W-terminated WC(0001), bare, reaction Ru(dmbd)(CO)3 → Ru(dmbd)(CO)2* + CO* (Ru(dmbd)(CO)3 = tricarbonyl(2,3-dimethylbutadiene)ruthenium), 0.88 nm² of surface per supercell | r²SCAN+rVV10 (remark: other bonds change too) | Ru–C separation at the saddle point for the bond that breaks 2.74 Å | lower limit on the imaginary-mode wavenumber at the TS 46 cm-1
Ru(0001) surface covered by disordered RuO₂ with 3.8 OH/nm² (Ru native-oxide model), reaction RuCpEt(CO)2 → Ru(C5H5)(CO)2* + Et* (RuCpEt(CO)2 = dicarbonyl(cyclopentadienyl)(ethyl)ruthenium), 1.57 nm² of surface per supercell | r²SCAN+rVV10 (remark: one patch of a glass that a learned potential made) | Ru–C separation at the saddle point for the bond that breaks 2.37 Å | lower limit on the imaginary-mode wavenumber at the TS 155 cm-1